Calculated properties

compound; case; theory; result
an intermediate of the gas-phase ligand exchange Ti(CH3CH(CH3)O)4 + AlH3 → TiH(CH3CH(CH3)O)3 + AlH2(CH3CH(CH3)O); singlet, with both the old and the new bonds; ωB97X-D3(BJ); "r_Al–O (bond formed during the reaction) 1.84 Å; Mayer bond order for the aluminum–oxygen bond established in the course of the reaction 0.62"
gas-phase ligand exchange Al(CH3CH(CH3)O)(CH3)2 + SiH3N(CH3)2 → Al(N(CH3)2)(CH3)2 + SiH3OCH(CH3)2; -; ωB97X-D3(BJ); "bond length r(Al–O) (reactant 1, reacting bond) 1.70 Å; Mayer's bond order for the reacting aluminum-oxygen bond in the first-listed reactant 1.14; Hirshfeld charge of Al in the first reactant 0.61 e; bond distance d(Si–N) (reactant 2, reacting bond) 1.72 Å; Mayer bond order of the reacting Si-N bond in the second reactant 1.11; Hirshfeld charge of the silicon atom in the second reactant 0.34 e"